Computed values

[rev-vdW-DF2] InPdZr in P6_3/mmc: density of states within about 0.2 eV of the Fermi energy = 0.530 states/eV per atom
[vdW-DF3-opt1] C3Ta2Ti4 in P3m1: density of states within about 0.2 eV of the Fermi energy = 0.977 states/eV per atom
[LDA (VWN)] AuGe2LaMg in I-4m2: density of states within about 0.2 eV of the Fermi energy = 0.533 states/eV per atom
[DFT (PBEsol)] LaS2Sc in R3m: density of states within about 0.2 eV of the Fermi energy = 0.361 states/eV per atom, VRH shear modulus G = 53.31 GPa, E_Hill = 134.2 GPa, elastic stiffness coefficient c11 = 143.8 GPa, elastic stiffness coefficient c12 = 49.80 GPa, elastic stiffness coefficient c13 = 72.75 GPa